compound, symmetry, system, method, result
orthorhombic ordered RbLiTe0.5Se0.5, Imma, +1% [001] uniaxial strain, mBEEF, volume 29.9 Å³/atom
BaMgPd2Cd2, P-3m1, -, PET-OMAD-S (machine-learned potential), bulk modulus 55 GPa